First-principles data

## LuPd2Si (Pnma), r2SCAN structure, axes c < b < a
LAK + Boltzmann transport with a constant mean free path results
remark: the same calculation in r2SCAN missed its lab check; so anisotropic that a polycrystal's value can lie far from the mean
weak-field ordinary Hall coefficient at 295 K with the magnetic field along the a axis: -3.65 ×10⁻¹⁰ m³/C
initial slope dρ_H/dB of the ordinary Hall resistivity for B ∥ b at 295 K (negative if electron-like): -1.83 ×10⁻¹⁰ m³/C
normal Hall coefficient at 295 K in a weak magnetic field parallel to c (negative for n-type conduction): -5.66 ×10⁻¹⁰ m³/C
ordinary Hall effect (OHE) coefficient averaged over orientations at 295 K (weak field, negative for electrons): -3.71 ×10⁻¹⁰ m³/C

## W (Im-3m), r2SCAN structure
PBEsol + Boltzmann transport with a constant mean free path results
remark: the same calculation in r2SCAN missed its lab check; the mean Hall coefficient's sign depends on the scattering that is assumed
ordinary Hall effect (OHE) coefficient at 295 K (weak field, negative for electrons): -0.797 ×10⁻¹⁰ m³/C

## LaI (P63/mmc), r2SCAN structure
HSE06 + Boltzmann transport with a constant mean free path results
remark: the same calculation in r2SCAN missed its lab check; the structure isn't fully relaxed; without dispersion, so weakly bound layers or chains may lie too far apart; so anisotropic that a polycrystal's value can lie far from the mean
weak-field ordinary Hall coefficient at 295 K with the magnetic field along the a axis: -5.23 ×10⁻¹⁰ m³/C
normal Hall coefficient at 295 K in a weak magnetic field parallel to c (negative for n-type conduction): -22.4 ×10⁻¹⁰ m³/C
ordinary Hall effect (OHE) coefficient averaged over orientations at 295 K (weak field, negative for electrons): -11.0 ×10⁻¹⁰ m³/C

## orthorhombic molybdenum monoboride, relaxed using the r2SCAN functional, c the shortest axis and b the longest
PBEsol + Boltzmann transport with a constant relaxation time results
remark: the same calculation in r2SCAN missed its lab check on Hall coefficients for a constant mean free path
weak-field ordinary Hall coefficient at 295 K with the magnetic field along the a axis: -0.869 ×10⁻¹⁰ m³/C
initial slope dρ_H/dB of the ordinary Hall resistivity for B ∥ b at 295 K (negative if electron-like): -0.907 ×10⁻¹⁰ m³/C
normal Hall coefficient at 295 K in a weak magnetic field parallel to c (negative for n-type conduction): -1.94 ×10⁻¹⁰ m³/C
ordinary Hall effect (OHE) coefficient averaged over orientations at 295 K (weak field, negative for electrons): -1.24 ×10⁻¹⁰ m³/C